Compound & Space group & System & Functional & Remark & Result \\
\hline
tetragonal HfSiO$_{4}$ & I4$_{1}$/amd, no. 141 & Bi substituting for Si & DD-RSH-CAM & this method missed its lab check on levels & zero-phonon energy for electron capture at a centre of charge 0 4.64 eV; lattice reorganization energy λ (e⁻ capture, initial q = 0) 1.19 eV; mean energy of the phonons coupled to electron capture by a center of charge 0 80 meV; Huang–Rhys factor (lower bound) for electron capture in the 0 charge state 14.9; classical barrier for nonradiative electron capture in the 0 charge state 2.49 eV; vertical emission energy for radiative electron capture by the 0 state 3.45 eV \\
tetragonal ordered Ga$_{0.5}$Al$_{0.5}$Sb & P$\bar{4}$m2, no. 115 & Br substituting for Sb, ordered alloy & HSE & a charge may not be stable & ZPL energy for hole capture by the +1 charge state 0.83 eV; lattice relaxation energy for hole capture by the +1 charge state 0.39 eV; avg. phonon energy (h⁺ capture at q = +1) 17 meV; Huang–Rhys factor (lower bound) for hole capture in the +1 charge state 23.1; classical barrier for nonradiative hole capture in charge state +1 0.13 eV; free-to-bound emission peak (radiative hole capture, initial q = +1) 0.44 eV \\
zinc-blende AlP & F$\bar{4}$3m, no. 216 & Bi substituting for Al & HSE & - & ZPL energy for hole capture by the 0 charge state 1.33 eV; lattice relaxation energy for hole capture by the 0 charge state 0.23 eV; avg. phonon energy (h⁺ capture at q = 0) 43 meV; classical barrier for nonradiative hole capture in charge state 0 1.32 eV; free-to-bound emission peak (radiative hole capture, initial q = 0) 1.10 eV; emission linewidth at 300 K for hole capture by the 0 charge state 0.28 eV \\
cubic ordered In$_{0.25}$Al$_{0.75}$P & P$\bar{4}$3m, no. 215 & Sr substituting for Al, ordered alloy & r2SCAN with HSE06 band edges & this method missed its lab check on levels & zero-phonon energy for electron capture at a centre of charge 0 1.65 eV; lattice reorganization energy λ (e⁻ capture, initial q = 0) 0.30 eV; mean energy of the phonons coupled to electron capture by a center of charge 0 26 meV; classical barrier for nonradiative electron capture in the 0 charge state 1.54 eV; spectral width of the emission at T = 300 K (e⁻ capture, initial q = 0) 0.30 eV \\
ferroelectric LiTaO3 & R3c & Br on O's site & r2SCAN with HSE06 band edges & this method missed its lab check on levels & zero-phonon energy for electron capture at a centre of charge +3 3.87 eV; lattice reorganization energy λ (e⁻ capture, initial q = +3) 2.38 eV; mean energy of the phonons coupled to electron capture by a center of charge +3 58 meV; Huang–Rhys factor (lower bound) for electron capture in the +3 charge state 41.3; classical barrier for nonradiative electron capture in the +3 charge state 0.23 eV; spectral width of the emission at T = 300 K (e⁻ capture, initial q = +3) 0.97 eV \\